[AM05] Sr2HfSnO6 [I4/m] (remark: doubtful): orientationally averaged effective hole mass (harmonic average) = 2.121 m0
[GFN1-xTB (tight binding)] Bi3SbSeTe5 [Cm]: average volume per atom = 29.6 A^3/atom
[DFT (PBEsol)] Bi2 Ge1 Se2 Te2 [I-4m2, #119]: E_form = -0.10 eV/atom
[WC] FePtMn2 [F-43m]: DOS within ~0.2 eV of EF = 1.079 states/eV per atom, mean Fermi speed = 1.831 10⁵ m/s, spin polarization near the Fermi level = 42.14 %, highest spin moment of any atom = 2.946 Bohr magnetons
[GFN1-xTB (tight binding)] C4 Ta1 Ti2 V1 [C2/m, #12]: Hill shear modulus = 177.9 GPa, Hill-averaged Young's modulus = 430.2 GPa, Poisson's ratio (Voigt–Reuss–Hill average) = 0.209, longitudinal wave speed cL in a polycrystal = 7.330 km s⁻¹, transverse acoustic velocity vT in polycrystalline form = 4.445 km s⁻¹, Debye temperature from elastic constants = 712.1 K
[WC] La-123 (Ba2LaCu3O7) [Pmmm, #47], +2% equibiaxial strain in (001): DOS within ~0.4 eV of EF = 0.534 states/eV per atom
[revPBE] ordered PtIrGe0.5Si1.5 [Pm, #6], in the Pt2Ni2GeSi3 lattice: computed E_gap = 0.00 eV
[DFT (PBE)] Al4 I1 S1 Se2 [Cm, #8]: density ρ = 2.817 g/cm3, mean NN distance = 2.488 Å, unit-cell edge length a = 11.75 Å, unit-cell parameter b = 5.930 Å, c = 8.934 Å, lattice angle β of the conventional cell = 126.5 °